At the r2SCAN meta-GGA level, Sr<sub>4</sub>W<sub>3</sub>S<sub>7</sub> (Fm-3m) shows a magnetization M of 0.0 μ_B/atom.

At the r2SCAN meta-GGA level, Fr<sub>2</sub>PbO<sub>2</sub> (P-1) shows a mean atomic volume of 31 Å3/atom.

According to r2SCAN meta-GGA, the (10-11) LiZnCl<sub>3</sub> surface (R-3) has a surface formation energy of 0.1 J/m2.

At the r2SCAN+D4 level, h-BN (P63/mmc) shows a shear modulus G of 99 GPa and a Young's modulus of elasticity of 242 GPa. Measurements on it find a Young's modulus of 33.8 GPa (hexagonal, ceramic, 298 K, hot-pressed, perpendicular to pressing direction). Measurements on BN (cubic, F-43m) find a shear modulus of 405 GPa (polycrystal, 298 K).

At the r2SCAN meta-GGA level, Tb2MgNi2 (P4/mbm) shows a bulk modulus B of 74 GPa.

According to r2SCAN+rVV10, Ba<sub>2</sub>Pa<sub>2</sub>O<sub>7</sub> (Fd-3m) has a formation energy from the elements of -3.7 eV/atom.

At the r2SCAN meta-GGA level, MgHf<sub>2</sub>TiN<sub>4</sub> (P3<sub>1</sub>21) shows a ρ of 9.37 g/cm^3, a decomposition energy (negative if stable) of 21 meV atom⁻¹, a cohesive energy per atom of 6.58 eV/atom and an electronic DOS g(E<sub>F</sub>) of 0.24 per eV per atom.

At the r2SCAN meta-GGA level, the (110) AcCoSi surface (P2<sub>1</sub>3) (no spin) shows an E<sub>vac</sub> − E<sub>F</sub> of 2.5 eV.

At the r2SCAN meta-GGA level, Ta2WO3 (P4/mmm) shows a mean atomic volume of 12 Å3/atom.

According to r2SCAN meta-GGA, Ti4Os7IrSi4 (P-43m) has a ρ of 14.01 g/cm^3, a decomposition energy (negative if stable) of 51 meV atom⁻¹, a cohesive energy per atom of 7.02 eV/atom and an electronic DOS g(E<sub>F</sub>) of 0.33 per eV per atom.

According to r2SCAN+U+rVV10, the (110) Cu<sub>2</sub>WO<sub>4</sub> surface (I4<sub>1</sub>/amd) (on: cation) has a CO adsorption energy at a metal or metalloid cation site of -1.06 eV.

According to HSE06 hybrid DFT, MgHfN<sub>2</sub> (I4<sub>1</sub>/amd) has a mean atomic volume of 11 Å3/atom.

According to r2SCAN meta-GGA, Cd<sub>4</sub>S<sub>7</sub> (R3) has a bulk modulus B of 54 GPa.

According to r2SCAN meta-GGA, Zr<sub>2</sub>Si<sub>2</sub>SbSe (P4/nmm) has a ρ of 6.26 g/cm^3, a decomposition energy (negative if stable) of 14 meV atom⁻¹, a cohesive energy per atom of 5.21 eV/atom and an electronic DOS g(E<sub>F</sub>) of 0.26 per eV per atom.

At the r2SCAN+rVV10 level, Hg<sub>3</sub>In<sub>2</sub>As<sub>4</sub>Se<sub>12</sub> (P-42c) shows a mean atomic volume of 31 Å3/atom.

According to DFT (PBEsol), the (010) LiRhAl<sub>2</sub> surface (Cmme) has a surface formation energy of 1.6 J/m2.

According to r2SCAN meta-GGA, the (001) KAlSi surface (P4/nmm) has an E<sub>vac</sub> − E<sub>F</sub> of 1.5 eV.

At the r2SCAN+rVV10 level, the (111) surface of Sr (Fm-3m) shows a surface formation energy of 0.4 J/m2.

At the r2SCAN+U level, the (12-1) KNiH<sub>9</sub>C<sub>2</sub>O<sub>10</sub> surface (P-1) shows a surface formation energy of 0.2 J/m2.

According to r2SCAN+rVV10, CsTi<sub>15</sub>AlSn<sub>4</sub>Bi<sub>4</sub> (P-6m2) has a ρ of 6.55 g/cm^3, a decomposition energy (negative if stable) of 58 meV atom⁻¹, a cohesive energy per atom of 4.42 eV/atom and an electronic DOS g(E<sub>F</sub>) of 0.70 per eV per atom.

According to r2SCAN meta-GGA, the (10-10) TiSi<sub>15</sub>C<sub>16</sub> surface (P3m1) has a r²SCAN adsorption energy of N<sub>2</sub> of -0.66 eV.

According to r2SCAN meta-GGA, TlSe-type InTe has a magnetization M of 0.0 μ_B/atom.

According to r2SCAN for the defects, against the other code's G0W0 band edges, Ca4Al6O13 (I-43m) has a Fermi-level limit for hole doping measured upward from the one-shot GW valence band top of 2.12 eV and an n-type Fermi-level limit below the G₀W₀ conduction band edge of -0.66 eV.

According to r2SCAN+D4, TiVO4F·H2O (P1) has a ρ of 3.25 g/cm^3 and a decomposition energy (negative if stable) of 85 meV atom⁻¹.

At the r2SCAN+rVV10 level, TlAgSe<sub>2</sub> (Pna2<sub>1</sub>) shows a magnetization M of 0.0 μ_B/atom.

At the HSE06 hybrid DFT level, Lu<sub>2</sub>Si<sub>4</sub>CN<sub>6</sub> (P2<sub>1</sub>/c) shows a computed direct band gap of 4.64 eV.

According to r2SCAN meta-GGA, the (001) HfGe<sub>2</sub> surface (P4/nmm) has an E<sub>vac</sub> − E<sub>F</sub> of 4.3 eV.

According to r2SCAN meta-GGA, Sr<sub>4</sub>GeSi<sub>3</sub>O<sub>8</sub>(OH)<sub>8</sub> (P1) has a formation energy from the elements of -2.3 eV/atom.

At the r2SCAN+rVV10 level, GeSi<sub>2</sub>O<sub>6</sub> (Pbcn) shows a mean atomic volume of 8 Å3/atom.

At the HSE06 hybrid DFT level, CaMg<sub>2</sub>Mn<sub>2</sub>(CN<sub>2</sub>)<sub>5</sub> (P-1) shows a computed direct band gap of 4.07 eV.

At the r2SCAN meta-GGA level, Zn<sub>2</sub>Ga<sub>2</sub>S<sub>5</sub> (P1) shows a mean atomic volume of 21 Å3/atom.

At the HSE06+D3 level, HfSnS4 (P2/m) shows a computed band gap of 0.7 eV.